Crystal; Space group; System; Functional; Remark; Result
aqueous Sc(OH)₂(H₂O)-OSc(OH)₂(H₂O) + H₃PO₄ reaction (Sc–O cleavage, Sc₂O₃ cluster model); -; 3 further explicit waters, etchant at 1 mol/L, a path on which the metal first binds the new group; ωB97M-V/SMD//B3LYP-D4; "this method missed its lab check; includes the metal's uptake of water; the metal may hold too few waters; forms with a further bridge, which can be much lower, were left out"; "relative Gibbs energy of TS1 (Sc-O formation, 25 °C, separated reactants taken as zero) -104.9 kJ mol⁻¹; ΔG(TS2, Sc–O cleavage + H transfer) vs. separated reactants at 25 °C -115.8 kJ mol⁻¹; Gibbs free energy of the product complex relative to the separated reactants at 25 °C -116.4 kJ mol⁻¹"
GaN(10-10), with one F on each top Ga and one H on each top N; -; "O atom (in Cl2MoO2; bonded to Mo) of reacted MoO2Cl2 (turned into Cl2FMoO2 (with F from the slab, on F and Ga)), coverage 1.01 per nm²"; PBEsol ΔSCF on r2SCAN+rVV10 geometries; "its lab check passed, but had no case like this; other products may be lower"; O 1s core-level binding energy (CLBE, from the surface's pre-adsorption vacuum level, aligned to one measured peak) 537.52 eV
amorphous SiO₂ with 4.1 Si-CH₃ per nm²; -; one impact of a neutral 25 eV Kr atom, incident along the normal, aimed at a point 0.1 Å from the highest Si atom, on a line that passes 1.28 Å from H 1.7 Å above the top and 1.40 Å from C 0.8 Å above the top, slab at 0 K, depths below the host's highest atom, negative above it; r2SCAN molecular dynamics; "the total energy wasn't well conserved; one trajectory, not a mean; a learned potential made the glass"; "E_kin,proj(t = 50.8 fs) 7.46 eV; E_kin,proj(t = 82.3 fs) 0.32 eV; E_kin,proj(t = 163.6 fs) 1.21 eV; E_kin,proj(t = 199.9 fs) 1.31 eV; E_kin,proj(t = 234.9 fs) 1.37 eV; E_kin,proj(t = 302.2 fs) 1.41 eV"
cubic Mo₃Al; Pm-3n, no. 223; vacancy-mediated migration of Pt, on Mo's site, paired with a vacancy of Mo, rich limits set by the pure elements or spontaneous vacancies, ignoring other compounds; r2SCAN; "this method missed its lab check; an upper bound; diffusion in real samples may be far faster"; "Mo-rich activation energy for diffusion via equilibrium vacancies 5.84 eV; Al-rich activation energy for diffusion via equilibrium vacancies 5.50 eV"
a-Al₂O₃/a-In₃GaZn₂O₈ stack; -; "O atom (bonded to 1 Ga at 1.84 Å, 1 Zn at 1.96 Å and 1 In at 2.05 Å; 1.5 Å from the defect's centre; 5.9 Å into the amorphous In3GaZn2O8 from the interface) at an O vacancy (charge 0; 6.8 Å into the amorphous In3GaZn2O8 from the interface) in a stack"; HSE06 ΔSCF; "atoms' shifts narrowly missed their lab check; one small model of the interface; includes a wider rearrangement of the stack; atoms move off their sites"; ΔEB(O 1s) referenced to the average line position inside the a-In₃GaZn₂O₈ layer without the defect -0.04 eV
rutile SnO2; P42/mnm; Ta on Sn's site next to Zn on Sn's site, charge 0, spin 1/2, about Cs symmetry, nucleus: Sn with 6 O at 2.01 to 2.14 Å, 2.14 Å from the atom with the most spin; HSE06; -; "N↑ − N↓ in the atom's Voronoi cell -0.006 electrons; integrated s spin density inside the atomic PAW sphere -0.004 electrons; atomic p spin population ρp (PAW sphere) -0.007 electrons; d contribution to the site's PAW-sphere spin magnetisation -0.002 electrons; f-electron spin density integrated over the atomic PAW sphere 0.001 electrons"
amorphous indium gallium oxide with an atomic In:Ga ratio of 1:2; -; "O atom (neighbours Ga at 1.84 Å (which has 4 O), Ga at 1.91 Å (4 O), Ga at 1.94 Å (3 O); 2.43 Å from the defect) at an O vacancy (charge 0; the missing O was bonded to 2 In and 1 Ga; nearest metals Ga at 1.4 Å, In at 2.1 Å, In at 2.5 Å, Ga at 2.9 Å and Ga at 3.3 Å)"; HSE06 on r2SCAN geometries; "such values missed their lab check; a learned potential made the glass"; "¹⁷O quadrupolar coupling constant C_Q 5.04 MHz; asymmetry parameter η of the electric field gradient tensor 0.29"
CaMgSi₂O₆ (amorphous); -; reaction Ca-O + NH3 → Ca-NH2 + H-O of one molecule with one Ca-O bond, at one 2.44 Å bond picked as typical, with the attacked Ca bonded to 5 O, and the leaving O to 1 Si, 1 Mg and 2 Ca at angles of 90°, 95° and 123° to the bond; rev-vdW-DF2 on r2SCAN+rVV10 geometries; "barely checked against measurements; a learned potential made the glass; other bonds change too; probably about 0.2 eV too low, to judge by coupled cluster on molecules; the search is unsure in glasses with a metal; a higher saddle may lie on the way"; "ETS (vs. free gas + empty glass) 2.30 eV; activation energy relative to the molecule's lowest-energy state next to the bond 1.80 eV"
loss of one H atom from adsorbed Ir(CH₂CHCH₂)₃ to the Ir(211) surface, leaving Ir(CH₂CHCH₂)₂(CH₂CCH₂)* and H*, at a CH₂CHCH₂ precoverage of 2.2 per nm²; -; 1.82 nm² cell; r2SCAN+rVV10//rev-vdW-DF2; the same calculation in rev-vdW-DF2 missed its lab check on clean surfaces' barriers; "activation energy from the adsorbed reactant 0.92 eV; ETS − E(gas-phase reactant) -2.41 eV; difference in gas-referenced transition-state energy between the covered and clean surfaces (covered − clean) 2.72 eV"
polar orthorhombic (space group No. 29) Hf₀.₅Zr₀.₅O₂ with La on 6.25% of cation sites, compensating V_O on 1.56% and uncompensated V_O on 1.56% of O sites; -; stress-free, one quasi-random Hf15Zr15La2O62 cell, uniform polarization reversal through the tetragonal structure; r2SCAN+rVV10; an electronic state is unsure; "volume per cation site at the transition state 34.16 Å3; calculated energy gap (at the transition state) 0.67 eV"
RuTi; Pm-3m; Cr on Ru's site, rich limits set by the pure elements or spontaneous vacancies, ignoring other compounds; RPBE on r2SCAN geometries; not checked against measurements; "solution energy of Cr under Ru-rich conditions, relative to bulk Cr 1.17 eV; solution energy of Cr under Ti-rich conditions, relative to bulk Cr -0.32 eV"
the reaction CH3C(CH2)NCHCHNC(CH3)CH3* → CH3C(CH3)NCHCHN* + CH3CCH2* on Al-terminated NiAl(100); -; -; rev-vdW-DF2; "this method missed its lab check; the barrier may be too low, as DFT didn't follow the whole path"; activation energy from the adsorbed reactant 0.80 eV
gaseous AsCl2(OiPr)⁻; -; doublet, anion of: dichloro(isopropoxy)arsine; ωB97X-D3(BJ); -; Hirshfeld spin on the isopropoxo ligand 0.09
aqueous HF₂⁻-induced cleavage of Si-C in the low-k film cluster SiF₃-CH=CH₂ (as made or after a plasma); -; 3 further explicit waters, etchant at 1 mol/L, associative path; LC-ωPBE-D3(BJ)/SMD//B3LYP-D4; this method missed its lab check; "ΔGRC relative to isolated reactants (T = 25 °C) 29.1 kJ mol⁻¹; Gibbs free energy of the first intermediate (adduct) relative to the separated reactants at 25 °C -1.8 kJ mol⁻¹; ΔG‡ of TS2 (Si–F bond making with H transfer, 25 °C) measured from the separated reactants 29.3 kJ mol⁻¹; ΔG(separated reactants → adduct Int2) at 25 °C 19.2 kJ mol⁻¹; Gibbs free energy of TS3 relative to separated reactants, Si-C cleavage with H transfer, at 25 °C 85.1 kJ mol⁻¹; Gibbs free energy of the product complex relative to the separated reactants at 25 °C -122.8 kJ mol⁻¹"
amorphous In-Ga-Zn-O (In:Ga:Zn = 1:2:1); -; 99 O atoms, defect-free, quenched sample 5; r2SCAN; "not checked against measurements; a learned potential made the glass"; "initial-state O 1s XPS shift (std. dev. over atoms) 0.39 eV; lowest O 1s binding energy relative to the mean over O atoms (initial state) -0.92 eV; max. initial-state O 1s BE shift (vs. the mean of these O atoms) 1.03 eV"
Hf-O bond-breaking reaction in aqueous etching of Hf silicate by the F⁻ ion (cluster model Hf(OSiH₃)₂(OH)-OSiH₃); -; 3 further explicit waters, etchant at 1 mol/L, a path on which the metal first binds the new group; PBE0-D3(BJ)/SMD//B3LYP-D4; "this method missed its lab check; the metal has fewer neighbors than in many solids, so may react far more easily than its film; the metal may hold too few waters; ωB97M-V's barriers on metals are below measured ones; forms with a further bridge, which can be much lower, were left out"; "Δ‡G at 25 °C (greatest increase from the reactants or any preceding local minimum) 58.4 kJ mol⁻¹; log10 of the per-bond transition state theory rate in s⁻¹ at 25 °C in 1 M etchant 2.6"